First-principles data

Crystal & Symmetry & Functional & Result \\
\hline
B$_{2}$H$_{2}$In$_{2}$Na$_{2}$O$_{18}$P$_{4}$ & No. 14 & DFT-r2SCAN & shortest H–O bond length 0.97 Å; shortest B–O bond length 1.46 Å; shortest P–O bond length 1.50 Å; shortest In–O bond length 2.11 Å; shortest Na–O bond length 2.41 Å \\
Rb2CuBr4 & P4/mmm & r2SCAN+U+rVV10 & shortest Cu–Br bond length 2.43 Å; shortest Rb–Br bond length 3.48 Å \\
CoMnO$_{7}$P$_{2}$ & No. 1 & r2SCAN+U & shortest P–O bond length 1.52 Å; shortest Co–O bond length 2.05 Å; shortest Mn–O bond length 2.13 Å \\
AgF$_{6}$IrK & No. 149 & DFT-r2SCAN & shortest Ir–F bond length 1.95 Å; shortest Ag–F bond length 2.45 Å; shortest K–F bond length 2.66 Å \\